Simulation summary

YTl$_2$BiSeS$_3$ (space group Pm) was studied in DFT-HSE06 (remark: doubtful: it includes the strain energy of another functional's geometry), where its energy of mixing from YTl2BiS4 and YTl2BiSe4 in the P2/m structure equals 8.659 meV/atom.

YTl$_2$BiSe$_3$S (space group Pm) was studied in DFT (LDA) (remark: doubtful: it includes the strain energy of another functional's geometry), where its energy of mixing from YTl2BiS4 and YTl2BiSe4 in the P2/m structure equals -1.217 meV/atom.